Simulation summary

formula, space group, theory, result
Y6TeS12, R-3, GGA-PBEsol, V/N 23 Å^3/atom
ordered Al₀.₂₅Ga₀.₇₅O, "P1, triclinic", r²SCAN, max. Γ phonon freq. (computed cell) 725.9 cm-1; formation energy referenced to the Imm2 phases of GaO and AlO -26.92 meV/atom